{"compound": "cubic IrRhZnAl", "space_group": "F-43m", "system": "under biaxial strain of -0.8% in the (110) plane", "method": "DFT-PBEsol", "V/N [A^3/atom]": 13}